First-principles data

- In5NAs3Sb (R3m, No. 160): SevenNet-0 (machine-learned potential) enthalpy of formation 0.02 eV per atom
- Ti2TaCu6 (P6/mmm, No. 191): MS2 enthalpy of formation -0.09 eV per atom
- RuCo3Ni2 (P3m1, No. 156): PBEsol+DMFT theoretical E_gap 0.00 eV
- YNi2Ga (R-3m): r2SCAN meta-GGA mean atomic volume 16.5 Å3/atom
- Ag2HgSnS3Se (Cm), -2% uniaxial strain along [010]: r2SCAN meta-GGA (remark: without LO-TO splitting) maximum zone-center phonon frequency (no LO-TO splitting) 334 cm-1
- TiTe (Pnma, No. 62), keeping the ZrTe lattice: HISS average DOS within approximately ±0.4 eV of the Fermi level 0.203 states/eV per atom
- W2SeO5 (I4/mmm, No. 139): r2SCAN meta-GGA (remark: doubtful: the cell and its end members may not have kept one structure) mixing enthalpy with respect to Pm-3m WO3 and Pm-3m WSe3 150.8 meV atom⁻¹
- GaAl5As5Sb (P3m1): DFT (PBEsol) mean atomic volume 23.8 Å3/atom
- ScHfZr2N (P4/mmm, No. 123): PET-MAD-S 1.6 (machine-learned potential) enthalpy of formation -0.75 eV per atom
- KTlSn2Br6 (R3, No. 146): DD-r²SCANH theoretical E_gap 4.07 eV
- RuCo2Ag (P3m1, No. 156), pressure: 3 GPa: DFT (PBEsol) magnetic moment 0.72 μB/atom
- Sc2Pd3Sn2 (R3m, No. 160): r2SCAN meta-GGA enthalpy of formation -0.90 eV per atom
- Cu3ZnN (Pm-3m): SevenNet-0 (machine-learned potential) (remark: without LO-TO splitting) maximum zone-center phonon frequency (no LO-TO splitting) 424 cm-1
- BeO (F-43m), -3% biaxial strain in the (001) plane: DFT (PBEsol) (remark: without LO-TO splitting) maximum zone-center phonon frequency (no LO-TO splitting) 763 cm-1 [observed: unstrained BeO (bromellite, P63mc): highest zone-centre phonon = 1097 cm⁻¹ (Raman)]
- SrCaPd2Zn (Imm2, No. 44): HSE06 hybrid DFT average DOS within approximately ±0.2 eV of the Fermi level 0.365 states/eV per atom
- MoW5Ru2C2N2 (C2, No. 5): SOGGA average DOS within approximately ±0.4 eV of the Fermi level 0.492 states/eV per atom, mixing enthalpy with respect to Imm2 Mo3RuCN and Imm2 W3RuCN -7.244 meV atom⁻¹
- Nb2VMn3 (P4/mmm, No. 123), ε_biax = +3% in the (110) plane, all other strains zero: HSE06 hybrid DFT theoretical E_gap 0.00 eV
- Cs2VI3F (Immm): DFT-LDA theoretical E_gap 0.00 eV
- Rh5Pt (Cmmm, No. 65): DFT (PBEsol) theoretical E_gap 0.00 eV
- WTi5 (R32): HSE06 hybrid DFT enthalpy of formation 0.13 eV per atom
- PdNi2Al (P4/mmm), -1.5% uniaxial strain along [001]: r2SCAN meta-GGA mean ε_trans 0.572 %
- Ca2ZnSnN (P4/mmm, No. 123): DFT (PBEsol) mean atomic volume 19.9 Å3/atom
- LiCu3 (Pm-3m, No. 221): vdW-DF2 mean atomic volume 13.3 Å3/atom
- InGa3Te2S2 (P3m1), +3.38% shear strain between [1-100] and [11-20]: HSE12s theoretical direct band gap 0.489 eV
- OsO4 (I-42m, No. 121), pressure: 4 GPa: HSE06+D3 theoretical E_gap 4.25 eV
- Pd3Al (P6_3/mmc, No. 194): r2SCAN meta-GGA mean atomic volume 14.5 Å3/atom
- Mg4ZnSe5 (I-4m2, No. 119): r2SCAN meta-GGA enthalpy of formation -1.34 eV per atom
- MgSc2Te4 (R-3m, No. 166): BEEF-vdW (remark: doubtful) electron band mass 0.68 m_e
- NaLi2F3 (Immm, No. 71): DFT (PBEsol) enthalpy of formation -2.83 eV per atom
- BeCdGe2As4 (I-42m, No. 121): PET-OMat-S (machine-learned potential) G_VRH 36.37 GPa, Young's modulus E in the Hill approximation 90.55 GPa, elastic modulus C11 96.12 GPa, elastic modulus C12 43.21 GPa, elastic modulus C13 41.55 GPa, elastic modulus C33 88.21 GPa
- Lu2TiO5 (C2/c, No. 15): DFT (PBEsol) (remark: doubtful) electron band mass 3.20 m_e
- RuSi (Pnma, No. 62): r2SCAN meta-GGA (remark: without LO-TO splitting) maximum zone-center phonon frequency (no LO-TO splitting) 428 cm-1